Calculated properties

Calculations on ZnPtS₂ (space group P4₂/mmc, no. 131) with r2SCAN meta-GGA yield a formation energy from the elements of -0.67 eV/atom.

With r2SCAN+rVV10, we obtain for SrAg₂Br₄ (space group I422, no. 97) a formation energy from the elements of -1.22 eV/atom.

With GGA-PBEsol, we obtain for CsZnSiTe₃ (space group C2/m, no. 12) a formation energy from the elements of -0.48 eV/atom.

With r2SCAN+rVV10, we obtain for KNbB2O6 (space group Cc) a formation energy from the elements of -2.72 eV/atom.

Calculations on Y2CoIn8 (space group P4/mmm) with r2SCAN meta-GGA yield a formation energy from the elements of -0.39 eV/atom.

Calculations on KGeTe (space group Cmcm) with GGA-PBEsol yield a formation energy from the elements of -0.36 eV/atom.

With r2SCAN meta-GGA, we obtain for tribasic sodium phosphate (Na₃PO₄) (space group P-43n, no. 218) a formation energy from the elements of -2.33 eV/atom. Measurements on Na3PO4 (P-421c) find a formation enthalpy of -1997.9 kJ/mol.

Calculations on Li₅NCl₂ (space group I-4m2, no. 119) with r2SCAN+D4 yield a formation energy from the elements of -1.28 eV/atom.

With r2SCAN+rVV10, we obtain for Li2PtH4 (space group P4/mmm) a formation energy from the elements of -0.47 eV/atom.

With r2SCAN+U, we obtain for Ca2NiO4 (space group Pbam) a formation energy from the elements of -2.18 eV/atom.

With r2SCAN meta-GGA, we obtain for Ti6IrSb (space group Pm-3) a formation energy from the elements of -0.51 eV/atom.

Calculations on AgSb₅Te₄ (space group R-3m, no. 166) with r2SCAN+rVV10 yield a formation energy from the elements of -0.01 eV/atom.

With r2SCAN+rVV10, we obtain for La₂Th₃Sn₃C (space group P6₃/mcm, no. 193) a formation energy from the elements of -0.76 eV/atom.

Calculations on HfZr₃OCl₄ (space group R3m, no. 160) with r2SCAN+rVV10 yield a formation energy from the elements of -2.00 eV/atom.

Calculations on YAu8 (space group I4/mmm) with r2SCAN meta-GGA yield a formation energy from the elements of -0.29 eV/atom.

With r2SCAN meta-GGA, we obtain for Fe₂B₃ (space group P6₃/mmc, no. 194) a formation energy from the elements of -0.04 eV/atom.